First-principles data

r2SCAN+D3(BJ) predicts that GaAl4As5 in Imm2 has a mh* (harmonic average over directions) of 0.240 mₑ.

Stillinger-Weber (force field) gives CdZnSe2 in P3m1 a volume per atom of 25 Å^3/atom.

GFN1-xTB (tight binding) predicts that an isolated sheet of MoTiWS6 (uniaxially strained in-plane by +1%, normal to a shortest lattice vector) has a strain energy of 0.814 meV per atom and a uniaxial membrane stress (negative in compression) of 0.646 N/m.

LDA gives Zn2CdMgO4 in P4mm an E − E(P4/mmm ordering) of 0.912 meV per atom.

PBEsol predicts that Hg2CdSeTe2 in P3m1 has a D_calc of 7.200 g/cm3, a mean nearest-neighbour distance of 2.735 Å, a cell length a of 4.519 Å, a cell length c of 11.06 Å and an average distance from the Hg site to its 4 nearest neighbors of 2.754 Å.

rigid-ion Morse (force field) predicts that Zr2CaSrO6 in Imm2 has a Voigt–Reuss–Hill shear modulus of 89.06 GPa, an E_VRH of 228.3 GPa, a Poisson's ratio νH in the Hill approximation of 0.282, a polycrystalline longitudinal elastic wave velocity vl of 7.696 km/s, a S-wave velocity of the polycrystalline material of 4.243 km/s and a Debye temperature ΘD from the average sound velocity of 589.3 K.

PBE+U gives TaCoCa2O6 in P21/m a highest spin magnetic moment among all atomic sites of 3.030 μB.

SevenNet-0+D3(BJ) (machine-learned potential) gives indium arsenate in P3121 a volume per atom of 15 Å^3/atom.

PBEsol predicts that ZrHfS4 in P-4m2 (remark: doubtful) has a mh* (harmonic average over directions) of 0.347 mₑ.

MACE-MPA-0 (machine-learned potential) predicts that HgZnTe2 in P4/mmm has a C44 of 14.70 GPa, a Poisson's ratio νH in the Hill approximation of 0.341, a polycrystalline longitudinal elastic wave velocity vl of 2.917 km/s, a S-wave velocity of the polycrystalline material of 1.433 km/s and a Debye temperature ΘD from the average sound velocity of 159.4 K.

PBEsol predicts that Zr2HfPb3Se9 in P3m1 (pressure: 1 GPa) has a volume per atom of 28 Å^3/atom.

PBE gives InGa3O6 in R3 a volume per atom of 11 Å^3/atom.